Simulation summary

| Crystal | Space group | Theory | Volume per atom [A^3/atom] |
|---|---|---|---|
| Os2P2Yb | I4/mmm | r2SCAN | 15.7 |
| Hf6MnZr2 | P-62m | r2SCAN | 21.7 |
| F5Sr2 | Ibam | r2SCAN | 14.0 |
| Fe4NdSb12 skutterudite | - | r2SCAN | 22.7 |
| Cs2RbSb2Sn | Ibam | r2SCAN+rVV10 | 44.7 |
| AuCsF6K | Cm | r2SCAN | 17.6 |
| FeNNi2Pt | P4/mmm | r2SCAN | 11.0 |
| BiZnZr6 | Pm-3 | r2SCAN | 22.0 |
| Cu2F9PbTl3 | C2/m | r2SCAN | 16.2 |
| CuNi2Pt8 | C2/m | r2SCAN | 14.3 |
| Br2CuS2Se4 | P-1 | r2SCAN+rVV10 | 25.1 |
| Cs2CmF6 | P-3m1 | r2SCAN | 20.6 |
| CuO3PbY | Cmcm | r2SCAN | 16.2 |
| Al3CNb3 | Fd-3m | r2SCAN | 14.7 |
| Au7Ge | Fm-3m | r2SCAN | 17.6 |
| Nb2Rh2Ta7 | P-1 | r2SCAN | 17.1 |
| CuGa2Mg3 | Pnma | r2SCAN | 18.0 |
| AsSiZr4 | P4/mcc | r2SCAN | 19.6 |
| O12Pu3Rb2Sr | P-1 | r2SCAN | 16.8 |
| CuFe4Zn5 | P4/mmm | r2SCAN | 12.5 |
| Cs2HfS6Sc2 | C2/m | r2SCAN+rVV10 | 27.0 |
| O8S2SnTl | R-3 | r2SCAN | 15.0 |
| KMnSnI5 | C2/c | r2SCAN+U+rVV10 | 43.0 |
| Cr3GaN | P-4m2 | r2SCAN | 12.5 |